compound, system, functional, remark, "core-level Hf 4f7/2 binding energy (from the vacuum level of the adsorbate-free surface, calibrated to one measured line) [eV]"
"HfO2(-111) (monoclinic, clean surface)", "surface Hf atom (bonded to 6 O, and to Cl of the adsorbate; 1.4 Å below the adsorbate-free surface's top heavy atom; Hf-O 2.07 to 2.13 Å, Hf-adsorbate Cl 2.93 Å; one of 2 alike) beside the adsorbed product of the step SiCl3* → SiCl2* + Cl* (earlier: Si2Cl6 dissociates at its bond to SiCl3; SiCl3 = trichlorosilyl), coverage 0.76 × 10¹⁴ cm⁻²", HSE06 ΔSCF on r2SCAN+rVV10 geometries, "its lab check passed, but had no case like this; its calibration, in a metal, may not carry over; the product may have lower forms; less sure for a transition metal in a compound", 21.65